Simulation summary

DFT (PBE) run on BaSrTi2O6 (space group Fm-3m), -1% uniaxial strain along [110] finished: energy relative to the unstrained structure = 1.121 meV/atom, longitudinal stress in uniaxial tension (+) or compression (−) = -2.770 GPa
DFT (PBE) run on YScIn2N4 (space group Pmm2), -0.8% uniaxial strain along [100] finished: energy relative to the unstrained structure = 0.839 meV/atom, longitudinal stress in uniaxial tension (+) or compression (−) = -2.414 GPa
PET-OMAD-S+D3(BJ) (machine-learned potential) run on chalcopyrite CuGaSe2 (space group I-42d), +1.5% biaxial strain in the (001) plane finished: energy relative to the unstrained structure = 2.159 meV/atom, mean in-plane stress σ∥ (positive = tensile) = 1.113 GPa
DFT-LDA run on ScGe2SbTe5 (space group P3m1), +2% biaxial strain in (0001), no Poisson relaxation finished: energy relative to the unstrained structure = 7.618 meV/atom, mean in-plane stress σ∥ (positive = tensile) = 2.134 GPa
GFN1-xTB (tight binding) run on InGa4N5 (space group R3m), +3% shear strain between [11-20] and [1-100] finished: energy relative to the unstrained structure = 1.958 meV/atom, shearing stress (τ) = 1.533 GPa
PET-OMAD-S (machine-learned potential) run on Hf3ZrO8 (space group Amm2), -1.6% uniaxial strain along [010] finished: energy relative to the unstrained structure = 2.210 meV/atom, longitudinal stress in uniaxial tension (+) or compression (−) = -4.071 GPa
SevenNet-l3i5+D3(BJ) (machine-learned potential) run on GeSSe (space group P3m1), -0.8% isotropic strain within the (0001) plane finished: energy relative to the unstrained structure = 1.164 meV/atom, mean in-plane stress σ∥ (positive = tensile) = -1.169 GPa
bond-order (force field) run on ordered CdSe0.75Te0.25 (space group P3m1), -1.2% isotropic strain within the (0001) plane finished: energy relative to the unstrained structure = 2.243 meV/atom, mean in-plane stress σ∥ (positive = tensile) = -1.050 GPa
MEAM (force field) run on Ni4Fe3Mn (space group I4/mmm), +1.5% [001] uniaxial strain finished: energy relative to the unstrained structure = 1.461 meV/atom, longitudinal stress in uniaxial tension (+) or compression (−) = 2.707 GPa
BKS (force field) run on high quartz (SiO2), -2.25% strain along [0001], no Poisson relaxation finished: energy relative to the unstrained structure = 5.130 meV/atom, longitudinal stress in uniaxial tension (+) or compression (−) = -5.309 GPa
CHGNet 0.3.0 (machine-learned potential) run on ZnCu2GeSe4 (space group I-4), -3% isotropic strain within the (100) plane finished: energy relative to the unstrained structure = 3.288 meV/atom, mean in-plane stress σ∥ (positive = tensile) = -0.829 GPa
PET-OMat-S (machine-learned potential) run on FeMnGe2 (space group P2_1), +0.8% [100] uniaxial strain finished: energy relative to the unstrained structure = 0.437 meV/atom, longitudinal stress in uniaxial tension (+) or compression (−) = 1.327 GPa
DFT (PBEsol) run on rhombohedral Bi, +3% strain along [1-100], no Poisson relaxation finished: energy relative to the unstrained structure = 6.773 meV/atom, longitudinal stress in uniaxial tension (+) or compression (−) = 2.183 GPa
DFT (PBEsol) run on Pb3Se2Te (space group P-3m1), -0.75% isotropic strain within the (0001) plane finished: energy relative to the unstrained structure = 0.771 meV/atom, mean in-plane stress σ∥ (positive = tensile) = -0.527 GPa
GFN1-xTB (tight binding) run on 2H-SiC (space group P6_3mc), +2.4% strain along [1-100], no Poisson relaxation finished: energy relative to the unstrained structure = 7.816 meV/atom, longitudinal stress in uniaxial tension (+) or compression (−) = 9.084 GPa
SevenNet-0+D3(BJ) (machine-learned potential) run on TaAlBa2O6 (space group P4/mmm), shear strain of +5.4% between the [100] and [001] directions finished: energy relative to the unstrained structure = 13.35 meV/atom, shearing stress (τ) = 6.159 GPa
PET-MAD-S 1.6 (machine-learned potential) run on SrPbZrTiO6 (space group Pmm2), +1.5% uniaxial strain along [001] finished: energy relative to the unstrained structure = 1.009 meV/atom, longitudinal stress in uniaxial tension (+) or compression (−) = 1.458 GPa
PET-OMat-S (machine-learned potential) run on TaSiC2 (space group P3m1), +1% isotropic strain within the (0001) plane finished: energy relative to the unstrained structure = 3.089 meV/atom, mean in-plane stress σ∥ (positive = tensile) = 3.754 GPa
PET-OMAD-S+D3(BJ) (machine-learned potential) run on SrBaZr2O6 (space group P4/mmm), +1.5% uniaxial strain along [100], other dimensions held finished: energy relative to the unstrained structure = 3.117 meV/atom, longitudinal stress in uniaxial tension (+) or compression (−) = 4.611 GPa
DFT (PBEsol) run on ordered Ga0.5Al0.5P (space group R3m), +2.4% isotropic strain within the (0001) plane finished: energy relative to the unstrained structure = 13.07 meV/atom, mean in-plane stress σ∥ (positive = tensile) = 4.242 GPa
PET-OMAD-S (machine-learned potential) run on GaSe, sheet, uniaxially strained by +1.5% along a shortest lattice vector finished: energy relative to the unstrained structure = 1.297 meV/atom, σ2D (uniaxial, tensile positive) = 0.913 N/m
SevenNet-0 (machine-learned potential) run on Ge5Si3 (space group Cm), -2% uniaxial strain along [010] finished: energy relative to the unstrained structure = 2.131 meV/atom, longitudinal stress in uniaxial tension (+) or compression (−) = -1.511 GPa
r2SCAN+D3(BJ)-ATM run on ordered Al0.5Ga0.5VSe4 (space group C2), +1.5% biaxial strain in (001), no Poisson relaxation (remark: doubtful: it includes the strain energy of another functional's geometry) finished: energy relative to the unstrained structure = -2.066 meV/atom
PET-OMat-S+D3(BJ) (machine-learned potential) run on In3Sb3SeTe8 (space group Cm), -0.8% isotropic strain within the (001) plane finished: energy relative to the unstrained structure = 0.633 meV/atom, mean in-plane stress σ∥ (positive = tensile) = -0.442 GPa
PET-OMAD-S (machine-learned potential) run on ordered Hf0.5Zr0.5TiMoN3 (space group Pm), +2% biaxial strain in (001), no Poisson relaxation finished: energy relative to the unstrained structure = 14.19 meV/atom, mean in-plane stress σ∥ (positive = tensile) = 10.60 GPa
Stillinger-Weber (force field) run on ordered Cd0.5Zn0.5Se (space group P-4m2), +3% isotropic strain within the (001) plane finished: energy relative to the unstrained structure = 13.89 meV/atom, mean in-plane stress σ∥ (positive = tensile) = 2.857 GPa
PET-MAD-S 1.6 (machine-learned potential) run on GaAl7P8 (space group Pm), +1% uniaxial strain along [010] finished: energy relative to the unstrained structure = 0.862 meV/atom, longitudinal stress in uniaxial tension (+) or compression (−) = 1.300 GPa
MACE-MPA-0 (machine-learned potential) run on TiSiO4 (space group P2), +3% isotropic strain within the (010) plane finished: energy relative to the unstrained structure = 6.455 meV/atom, mean in-plane stress σ∥ (positive = tensile) = 2.262 GPa
rSCAN run on Ti2N2O (space group Cmc21), -2% biaxial strain in the (100) plane finished: energy relative to the unstrained structure = 4.191 meV/atom, mean in-plane stress σ∥ (positive = tensile) = -1.952 GPa
GFN1-xTB (tight binding) run on Al2GaIn3P6 (space group P3m1), shear strain of +3.38% between the [11-20] and [0001] directions finished: energy relative to the unstrained structure = 2.289 meV/atom, shearing stress (τ) = 0.903 GPa
Stillinger-Weber (force field) run on Cd6S3Se2Te (space group Cm), -0.5% [100] uniaxial strain finished: energy relative to the unstrained structure = 0.168 meV/atom, longitudinal stress in uniaxial tension (+) or compression (−) = -0.415 GPa
DFT-LDA run on B2 MnNi, -1% isotropic strain within the (001) plane (remark: doubtful) finished: energy relative to the unstrained structure = 0.918 meV/atom